wurtzite AlN in P63mc, Hf on Al's site next to Mg on Al's site, charge -1, spin 1/2, about Cs symmetry, nucleus: N with 4 Al at 1.87 to 1.91 Å, 3.66 Å from the atom with the most spin, mean of 2 alike by PBEsol on HSE06 geometries → a_iso(¹⁴N) 18.1 MHz, nitrogen-14 anisotropic hyperfine parameter (A∥ − a)/2 0.80 MHz, C_Q(¹⁴N) -0.10 MHz, site spin magnetisation (Voronoi-cell integration) 0.034 electrons